ZnB2O4 [C2/c], substitutional La on the Zn site
functional: the study of a defect in HSE06 (on r2SCAN's structures)
La donor level below the conduction band minimum (HSE06): 0.84 eV
HSE06 defect acceptor level above the VBM: 5.94 eV
deepest defect energy level above the VBM or below the CBM, whichever is closer (DFT-HSE06): 0.84 eV